Ca2CdO3 [P-3m1], F-for-O substitution / the study of a defect in HSE06 (with r²SCAN+rVV10's lattice and size correction) / F donor level below the conduction band minimum (HSE06) 0.03 eV / defect acceptor charge transition level (CTL) relative to E_V from the HSE06 hybrid functional 3.95 eV / ionisation energy of the defect's deepest level with respect to the nearer band edge (HSE06) 0.03 eV
magnesium orthogermanate [Imma], F-for-O substitution / the study of a defect in HSE06 (with r²SCAN+rVV10's lattice and size correction) / F donor level below the conduction band minimum (HSE06) 1.13 eV / defect acceptor charge transition level (CTL) relative to E_V from the HSE06 hybrid functional 3.92 eV / ionisation energy of the defect's deepest level with respect to the nearer band edge (HSE06) 1.13 eV